Computed values

rhombohedral LaAlO3 (space group R-3c), interstitial As / DD-RSH-CAM (remark: the guest may have taken a host atom's site) / nearest-neighbor As-O distance (charge state +5): 1.74 Å / nearest-neighbor As-Al distance (charge state -3): 2.22 Å
Zn2SnO4 (space group P4122), As on O's site, on the 8d site with 3 Zn + 1 Sn neighbours at a mean 2.04 Å / r2SCAN meta-GGA / nearest-neighbor As-O distance (charge state +5): 1.81 Å / displacement of As from the lattice site in charge state +5: 2.04 Å / nearest-neighbor As-O distance (charge state +3): 1.87 Å / displacement of As from the lattice site in charge state +3: 1.20 Å / nearest-neighbor As-O distance (charge state +2): 1.91 Å / displacement of As from the lattice site in charge state +2: 0.71 Å